HgZn3STe3 (Amm2, #38), (010) surface plane, d_slab = 8.5 Å; hybrid DFT (HSE06); nearest-neighbor distance averaged over all atoms 2.515 angstrom; separation of the film's two opposite outermost atomic planes 8.955 angstrom; minimum nearest-neighbour distance 2.325 angstrom
SrCaNiZn (R3m, #160), (11-20) surface plane, d_slab = 8.3 Å; DFT (r2SCAN); nearest-neighbor distance averaged over all atoms 2.647 angstrom; separation of the film's two opposite outermost atomic planes 6.450 angstrom; minimum nearest-neighbour distance 2.307 angstrom
BaAg2VS4 (I222, #23), (010) surface plane, d_slab = 3.5 Å; DFT (PBEsol); nearest-neighbor distance averaged over all atoms 2.365 angstrom; separation of the film's two opposite outermost atomic planes 2.436 angstrom; minimum nearest-neighbour distance 2.228 angstrom
Mg2Y2Cu (Ibam, #72), (110) surface plane, d_slab = 11.5 Å; DFT (r2SCAN); nearest-neighbor distance averaged over all atoms 2.809 angstrom; separation of the film's two opposite outermost atomic planes 10.37 angstrom; minimum nearest-neighbour distance 2.672 angstrom
BaMo3Te3 (P63/m, #176), (0001) surface plane, d_slab = 11.4 Å; DFT (r2SCAN); nearest-neighbor distance averaged over all atoms 2.817 angstrom; separation of the film's two opposite outermost atomic planes 9.520 angstrom; minimum nearest-neighbour distance 2.432 angstrom
Cd4HgTe5 (Cm), (010) surface, 9.2 Å film; hybrid DFT (HSE06); nearest-neighbor distance averaged over all atoms 2.786 angstrom; separation of the film's two opposite outermost atomic planes 7.457 angstrom; minimum nearest-neighbour distance 2.776 angstrom
CaPtAl (Pbcm, #57), (010) surface plane, d_slab = 15.1 Å; DFT (r2SCAN); nearest-neighbor distance averaged over all atoms 2.656 angstrom; separation of the film's two opposite outermost atomic planes 14.02 angstrom; minimum nearest-neighbour distance 2.432 angstrom
marcasite-type OsTe2, (100) surface plane, d_slab = 5.3 Å; DFT (r2SCAN); nearest-neighbor distance averaged over all atoms 2.541 angstrom; separation of the film's two opposite outermost atomic planes 5.083 angstrom; minimum nearest-neighbour distance 2.540 angstrom
LaRhPF (P4/nmm, #129), (100) surface plane, d_slab = 5.8 Å; DFT (r2SCAN); nearest-neighbor distance averaged over all atoms 2.371 angstrom; separation of the film's two opposite outermost atomic planes 4.884 angstrom; minimum nearest-neighbour distance 2.244 angstrom
Sc3CuO (Cmcm, #63), (110) surface plane, d_slab = 12.5 Å; DFT (r2SCAN); nearest-neighbor distance averaged over all atoms 2.284 angstrom; separation of the film's two opposite outermost atomic planes 11.40 angstrom; minimum nearest-neighbour distance 2.095 angstrom
YScCSe (P63mc, #186), (11-20) surface plane, d_slab = 5.4 Å; DFT (r2SCAN); nearest-neighbor distance averaged over all atoms 2.347 angstrom; separation of the film's two opposite outermost atomic planes 4.592 angstrom; minimum nearest-neighbour distance 2.137 angstrom
La2YCu3O6 (C2/m), (110) surface, 3.6 Å film; DFT (PBEsol); nearest-neighbor distance averaged over all atoms 1.885 angstrom; separation of the film's two opposite outermost atomic planes 2.484 angstrom; minimum nearest-neighbour distance 1.775 angstrom
NaCdAs (Pnma, #62), (001) surface plane, d_slab = 12.0 Å; DFT (r2SCAN); nearest-neighbor distance averaged over all atoms 2.773 angstrom; separation of the film's two opposite outermost atomic planes 10.90 angstrom; minimum nearest-neighbour distance 2.613 angstrom
MoPtPd, (110)-cut slab, approximately 11 Å thick, indexed in the ordered unit cell, with Ni on the outermost Pd sites; DFT (PBEsol); nearest-neighbor distance averaged over all atoms 2.622 angstrom; geometric thickness (center to center of the outermost atoms) 8.915 angstrom; substituent–host nearest-neighbor distance in the film 2.552 angstrom
Sb2SeTe2 (C2/m, #12), two-dimensional crystal, 1L; HSE06+D3; nearest-neighbor distance averaged over all atoms 2.903 angstrom; geometric thickness (center to center of the outermost atoms) 7.376 angstrom; lattice parameter along the a axis 4.164 angstrom; lattice parameter b 21.64 angstrom
WP2 (Cmc21), (100) surface, 9.5 Å film; DFT (r2SCAN); nearest-neighbor distance averaged over all atoms 2.263 angstrom; separation of the film's two opposite outermost atomic planes 8.182 angstrom; minimum nearest-neighbour distance 2.157 angstrom
Hf2SnS6 (P-31m, #162), two-dimensional crystal, 1L; HSE06+D3; nearest-neighbor distance averaged over all atoms 2.547 angstrom; geometric thickness (center to center of the outermost atoms) 2.894 angstrom; lattice parameter along the a axis 6.299 angstrom
ScMnGe (P4/nmm, #129), (001) surface plane, d_slab = 20.2 Å; DFT (PBEsol); nearest-neighbor distance averaged over all atoms 2.565 angstrom; separation of the film's two opposite outermost atomic planes 17.66 angstrom; minimum nearest-neighbour distance 2.476 angstrom
M'-DyTaO4, (010) surface plane, d_slab = 5.4 Å; DFT (PBEsol) (remark: not the ground state); nearest-neighbor distance averaged over all atoms 1.939 angstrom; separation of the film's two opposite outermost atomic planes 4.512 angstrom; minimum nearest-neighbour distance 1.832 angstrom
KNaGe2As2, (11-20) film, about 8 Å thick, with Li for the outermost Na; DFT (PBEsol); nearest-neighbor distance averaged over all atoms 2.636 angstrom; geometric thickness (center to center of the outermost atoms) 6.904 angstrom; substituent–host nearest-neighbor distance in the film 2.510 angstrom
MnAu2Ga (Fm-3m, #225), (110) surface plane, d_slab = 8.9 Å; DFT (PBEsol); nearest-neighbor distance averaged over all atoms 2.726 angstrom; separation of the film's two opposite outermost atomic planes 6.897 angstrom; minimum nearest-neighbour distance 2.715 angstrom
Co2Pt3Cu (P4/mmm, #123), (110) surface plane, d_slab = 7.6 Å; DFT (PBEsol); nearest-neighbor distance averaged over all atoms 2.543 angstrom; separation of the film's two opposite outermost atomic planes 5.707 angstrom; minimum nearest-neighbour distance 2.509 angstrom
Pt4Au (I4/m, #87), (100) surface plane, d_slab = 9.4 Å; DFT (r2SCAN); nearest-neighbor distance averaged over all atoms 2.697 angstrom; separation of the film's two opposite outermost atomic planes 8.335 angstrom; minimum nearest-neighbour distance 2.656 angstrom
BaAuO2 (R-3m, #166), (11-20) surface plane, d_slab = 10.4 Å; DFT (r2SCAN); nearest-neighbor distance averaged over all atoms 2.086 angstrom; separation of the film's two opposite outermost atomic planes 8.242 angstrom; minimum nearest-neighbour distance 1.889 angstrom
Pt2AgTe3 (P-3m1, #164), (0001) surface plane, d_slab = 15.5 Å; DFT (r2SCAN); nearest-neighbor distance averaged over all atoms 2.662 angstrom; separation of the film's two opposite outermost atomic planes 13.59 angstrom; minimum nearest-neighbour distance 2.610 angstrom
KO3I (P21/m), (100) surface, 8.3 Å film; DFT (PBEsol); nearest-neighbor distance averaged over all atoms 1.999 angstrom; separation of the film's two opposite outermost atomic planes 7.891 angstrom; minimum nearest-neighbour distance 1.801 angstrom
Cd5ZnSe6 (P31m), (10-10) surface, 12.8 Å film; DFT (r2SCAN); nearest-neighbor distance averaged over all atoms 2.551 angstrom; separation of the film's two opposite outermost atomic planes 11.25 angstrom; minimum nearest-neighbour distance 2.425 angstrom
TiCoPtGa (I-4m2, #119), (100) surface plane, d_slab = 3.9 Å; DFT (r2SCAN); nearest-neighbor distance averaged over all atoms 2.470 angstrom; separation of the film's two opposite outermost atomic planes 2.520 angstrom; minimum nearest-neighbour distance 2.393 angstrom
NaAsS2 (C2/c, #15), (001) surface plane, d_slab = 11.0 Å; hybrid DFT (HSE06); nearest-neighbor distance averaged over all atoms 2.385 angstrom; separation of the film's two opposite outermost atomic planes 8.615 angstrom; minimum nearest-neighbour distance 2.164 angstrom
Ca2W2N5 (C2/m), (001) surface, 22.8 Å film; DFT (r2SCAN); nearest-neighbor distance averaged over all atoms 1.976 angstrom; separation of the film's two opposite outermost atomic planes 21.73 angstrom; minimum nearest-neighbour distance 1.763 angstrom
Mg2ZnO3 (Cmc21, #36), (100) surface plane, d_slab = 9.8 Å; hybrid DFT (HSE06); nearest-neighbor distance averaged over all atoms 1.931 angstrom; separation of the film's two opposite outermost atomic planes 8.180 angstrom; minimum nearest-neighbour distance 1.890 angstrom
ScZrSe, (101)-cut slab, approximately 10 Å thick, indexed in the ordered unit cell, with Ga on the outermost Sc sites; DFT (PBEsol); nearest-neighbor distance averaged over all atoms 2.627 angstrom; geometric thickness (center to center of the outermost atoms) 10.77 angstrom; substituent–host nearest-neighbor distance in the film 2.698 angstrom